compound & space group & system & theory & remark & surface energy [J/m2] \\
\hline
Ca$_{6}$PdAu$_{5}$ (010) & Cmmm, No. 65 & 22.6 Å slab & r2SCAN+SOC & doubtful: it includes the strain energy of another functional's geometry & 0.73 \\
ZrNb2MoN4 & P3m1 & (11-20) surface, 7.5 Å film & PET-MAD-S 1.6 (machine-learned potential) & - & 2.24 \\
Ti$_{3}$Ru$_{2}$Cu (101) & P4/mmm, No. 123 & 8.7 Å slab & vdW-DF3-opt2 & doubtful: it includes the strain energy of another functional's geometry & 2.79 \\
Rh$_{3}$Sn (111) & Pm$\bar{3}$m, No. 221 & 6.8 Å slab & rev-vdW-DF2 & doubtful: it includes the strain energy of another functional's geometry & 1.61 \\
AlBAs$_{2}$ (11$\bar{2}$0) & R3m, No. 160 & 5.5 Å slab & PET-MAD-S 1.6 (machine-learned potential) & - & 0.74 \\
La$_{3}$Pd$_{2}$Si$_{2}$N$_{3}$ (100) & I4/mmm, No. 139 & 7.7 Å slab & r2SCAN+SOC & doubtful: it includes the strain energy of another functional's geometry & 1.22 \\
Ir3Ni & P4/mmm & (110) surface, 5.7 Å film & HSE06 hybrid DFT & doubtful: it includes the strain energy of another functional's geometry & 3.23 \\
D019 La$_{3}$Al (0001) & - & 8.1 Å slab & TM & doubtful: it includes the strain energy of another functional's geometry & 1.03 \\